DFT results

compound  space group  system  method  result  expt.
PtBi2  P-3m1  initial structure: C2/m  GGA-PBE  crystal density 12.11 g/cc; mean nearest-neighbour distance 2.797 Å; unit cell dimension a 4.169 Å; length of lattice vector c 5.587 Å; shortest distance between platinum and a neighbouring atom 2.797 Å  PtBi2 (pyrite, Pa-3): density 13.526 g/cm³ (298 K)
cubic perovskite KCdF3  -  -  LDA  frequency of the lowest Γ-point optical mode (negative values denote imaginary frequencies) -58.83 cm-1  -
cinnabar-phase HgSe  -  -  GGA-PBE  ΔEf -0.33 eV per atom  HgSe (F-43m): formation enthalpy -43.3 kJ/mol, or -0.224 eV/atom
YGaN2  Cm  on the lattice of InGaN2  GGA-PBEsol  CBM effective mass 0.27 m_e  -
ZrCl4  P2/c  -4.5% uniaxial strain along [010], other dimensions held  PBE+D3(BJ)  computed energy gap 3.44 eV  -
PbZnSiSe4  I-4  -  r2SCAN+rVV10  mean atomic volume 28.4 Å^3/atom  -
tetragonal HfO2  -  -  GGA-PBE  elastic stiffness constant C11 355.6 GPa; elastic stiffness constant C12 229.7 GPa; elastic stiffness constant C13 51.07 GPa; elastic stiffness constant C33 260.3 GPa; elastic stiffness constant C44 -2.86 GPa  -
LiAg2Pb  Fm-3m  lattice parameters set to LiAg2Sn values  PET-MAD-S 1.6 (machine-learned potential)  frequency of the lowest Γ-point optical mode (negative values denote imaginary frequencies) 87.56 cm-1  -